DFT results

| Formula | Space group | Method | Bulk elastic modulus [GPa] |
|---|---|---|---|
| RbAl6O2N5 | P-4m2 | r²SCAN+rVV10 | 155 |
| TlBiMoO₅ | P1̄, triclinic | r²SCAN | 21 |
| CsTi₂OTe₂ | P4/mmm, tetragonal | PBEsol | 51 |
| Th₂HSe | P4/nmm, tetragonal | r²SCAN | 83 |
| Tl₄TiO₄ | I4̄, tetragonal | r²SCAN | 26 |
| V₃Re₄N₅ | P6̄m2, hexagonal | r²SCAN | 381 |
| Pa₃N₄Te | R3̄m, rhombohedral | r²SCAN | 150 |
| Ca7Mn8Si17O48 | P1 | r²SCAN+U | 92 |
| Zn₆Hf₇N₁₄ | P3, trigonal | r²SCAN | 175 |
| InGaSb₂ | Pna2₁, orthorhombic | r²SCAN+rVV10 | 50 |
| YBiO₃ | R3̄, rhombohedral | r²SCAN | 38 |
| La2Zr2O5SeS | I4mm | r²SCAN | 117 |